DFT results

| crystal | symmetry | case | theory | result |
|---|---|---|---|---|
| YTh₇C (yttrium thorium carbide) | R3m | - | DFT-r2SCAN | volumetric mass density 10.68 g/cm^3; cohesive energy per atom 6.00 eV per atom |
| PbNbSe₂ (lead niobium selenide) | P6₃/mmc | - | DFT-r2SCAN | intrinsic resistivity at 300 K 46.0 micro-ohm cm |
| ZnIn₂GeO₆ | R3 | - | a calculation of effective masses (r2SCAN on HSE06's structure, without spin-orbit coupling) | mh* along the lightest direction 2.73 mₑ; hole effective mass in the heaviest direction 5.14 mₑ; separation ΔE between the top valence band and the next lower band at the hole band edge 0.15 eV; smallest vertical gap to the next band up among states near the conduction band edge 3.86 eV; minimum VB1–VB2 splitting over states near the VBM 0.00 eV |
| FeNiP₂ (iron nickel phosphide) | P2₁/m | wavelength: 633, thickness: 10 | PBEsol, from the optical spectrum | plasma frequency of the conduction electrons 3.39 eV |
| Ni₃Si₇P₁₀ | Pmm2 | - | DFT-r2SCAN | volumetric mass density 3.28 g/cm^3; energy above the convex hull of competing phases 33 meV atom⁻¹; cohesive energy per atom 4.30 eV per atom; electronic density of states at the Fermi level N(EF) 0.16 per eV per atom |
| Ni₅InP (nickel indium phosphide) | P4/mmm | - | DFT-r2SCAN | magnetic moment per atom 0.00 μ_B/atom |
| Ba₂TlN (barium thallium nitride) | Cmcm | - | r2SCAN+rVV10 | magnetic moment per atom 0.00 μ_B/atom |
| Sr₂UN₃Cl | P6₃/mmc | - | DFT-r2SCAN | atomic volume 20.1 A^3/atom |